Compound, System, Theory, Electronic energy difference E(quartet) − E(doublet) [eV]
gaseous Mn(SiH3)(CO)4⁺, "doublet, rearranged, cation of: tetracarbonyl(silyl)manganese", r2SCAN-D4//ωB97X-D3(BJ), 0.94